First-principles data

Q: What does HSE06 give for the (11-20) surface of AgGaTe2 (R3m) (6.7 Å film) (remark: doubtful: it includes the strain energy of another functional's geometry)?
A: The surface energy is 0.14 J/m2.

Q: What does SOGGA give for the LaRhGa(11-20) surface (P63/mmc) (thickness t = 4.4 Å) (remark: doubtful: it includes the strain energy of another functional's geometry)?
A: The surface energy is 1.17 J/m2.

Task: estimate the vdW-DF-C09 result for the (100) surface of Zr3Nb2N5 (C2/m) (18.4 Å film) (remark: doubtful: it includes the strain energy of another functional's geometry).
Answer: surface energy 3.05 J/m2

Q: What does r2SCAN give for the GaAl3N3As(11-20) surface (P3m1) (thickness t = 8.2 Å)?
A: The surface energy is 0.64 J/m2.

Task: estimate the r2SCAN result for the NiCuTe(001) surface (P4/nmm) (thickness t = 11.5 Å).
Answer: surface energy 0.45 J/m2

Task: estimate the SCAN+rVV10 result for the Mg3S2Se(010) surface (Cc) (thickness t = 6.1 Å).
Answer: surface energy 0.72 J/m2

Q: What does vdW-DF-cx give for the LaPt(110) surface (Fm-3m) (thickness t = 12.6 Å) (remark: doubtful: it includes the strain energy of another functional's geometry)?
A: The surface energy is 1.24 J/m2.

Q: What does r2SCAN give for the (010) surface of Sr2CaP4 (Fdd2) (4.3 Å film)?
A: The surface energy is 0.59 J/m2.

Q: What does PBEsol give for the AgCrTe2(11-20) surface (R-3m) (thickness t = 7.9 Å)?
A: The surface energy is 0.45 J/m2.

Task: estimate the r2SCAN result for the TaIrNiZn(100) surface (I-4m2) (thickness t = 3.9 Å).
Answer: surface energy 2.39 J/m2

Q: What does HSE06 give for the (100) surface of BaPtSi3 (I4mm) (8.8 Å film) (remark: doubtful: it includes the strain energy of another functional's geometry)?
A: The surface energy is 0.89 J/m2.

Task: estimate the PET-MAD-S 1.6 (machine-learned potential) result for the Ir5Rh4(100) surface (I4/mmm) (thickness t = 16.1 Å).
Answer: surface energy 2.62 J/m2

Q: What does optPBE-vdW give for the MnFeAl2(110) surface (Fm-3m) (thickness t = 8.2 Å)?
A: The surface energy is 1.75 J/m2.

Task: estimate the HSE06 result for the HfGe2BiO8(100) surface (I-4m2) (thickness t = 6.8 Å) (remark: doubtful: it includes the strain energy of another functional's geometry).
Answer: surface energy 0.71 J/m2

Task: estimate the r2SCAN+rVV10+SOC result for the (110) surface of Ta8Mo (I4/mmm) (13.9 Å film) (remark: doubtful: it includes the strain energy of another functional's geometry).
Answer: surface energy 2.95 J/m2

Task: estimate the SG4 result for the LaIrSn(10-10) surface (P-62m) (thickness t = 12.9 Å) (remark: doubtful: it includes the strain energy of another functional's geometry).
Answer: surface energy 1.30 J/m2

Task: estimate the HSE06 result for the RuAl2(001) surface (Fddd) (thickness t = 6.6 Å) (remark: doubtful: it includes the strain energy of another functional's geometry).
Answer: surface energy 2.20 J/m2

Q: What does HSE06 give for the NbAu2(10-10) surface (P6/mmm) (thickness t = 4.0 Å) (remark: doubtful: it includes the strain energy of another functional's geometry)?
A: The surface energy is 1.84 J/m2.

Task: estimate the HSE06 result for the SrLaAu3(110) surface (Cmcm) (thickness t = 7.9 Å) (remark: doubtful: it includes the strain energy of another functional's geometry).
Answer: surface energy 0.80 J/m2

Q: What does r2SCAN+D3(BJ)-ATM give for the V2CGe MAX phase(11-20) surface (thickness t = 7.4 Å)?
A: The surface energy is 2.81 J/m2.

Q: What does r2SCAN+rVV10 give for the BaPtTeO6(11-20) surface (P312) (thickness t = 5.3 Å) (remark: doubtful: the cells may differ in a second way, such as a distortion that only some of them made, so their differences needn't come from the stated change)?
A: The surface energy is 1.40 J/m2.

Task: estimate the EAM (force field) result for the Zr3NiCu2Al3(10-10) surface (P-62m) (thickness t = 22.5 Å).
Answer: surface energy 1.85 J/m2

Q: What does PBEsol give for the Rb2PtH6(110) surface (Fm-3m) (thickness t = 6.0 Å)?
A: The surface energy is 0.19 J/m2.

Task: estimate the HSE06 result for the FeCoPt4Ni4(110) surface (P4mm) (thickness t = 7.5 Å) (remark: doubtful: it includes the strain energy of another functional's geometry).
Answer: surface energy 1.90 J/m2

Q: What does r2SCAN give for the Y2Sb(010) surface (Pnma) (thickness t = 8.6 Å)?
A: The surface energy is 1.06 J/m2.

Task: estimate the PET-MAD-S 1.6 (machine-learned potential) result for the HfZrTi2N4(110) surface (P4mm) (thickness t = 8.8 Å).
Answer: surface energy 1.31 J/m2

Q: What does HSE06 give for the FePd2Ni6(001) surface (C2/m) (thickness t = 10.8 Å) (remark: doubtful: it includes the strain energy of another functional's geometry)?
A: The surface energy is 1.41 J/m2.

Q: What does r2SCAN give for the (100) surface of BaCaGe (Pnma) (17.0 Å film)?
A: The surface energy is 0.91 J/m2.

Task: estimate the PBEsol result for the MnFeSi(10-10) surface (P-62m) (thickness t = 16.4 Å).
Answer: surface energy 2.75 J/m2

Q: What does HSE06 give for the (11-20) facet of IrF3 (iridium trifluoride) (R-3c) (thickness t = 12.4 Å)?
A: The surface energy is 1.30 J/m2.

Q: What does PBEsol give for the (11-20) surface of BaIrNiZn (R3m) (6.4 Å film) (remark: doubtful: the cells may differ in a second way, such as a distortion that only some of them made, so their differences needn't come from the stated change)?
A: The surface energy is 1.14 J/m2.

Task: estimate the r2SCAN result for the W5Mo(110) surface (P4/mmm) (thickness t = 4.5 Å).
Answer: surface energy 3.28 J/m2